YCuOSe (P4/nmm), (001) surface plane, top layer half a plane of Cu, then Se, from the bulk band edges; DFT-HSE06; CBM depth below vacuum 3.24 eV
CuRuF6 (P-1), (10-1) surface plane, top layer half a plane of F, then 2 F and CuRu, from the bulk band edges; DFT-HSE06; CBM depth below vacuum 5.77 eV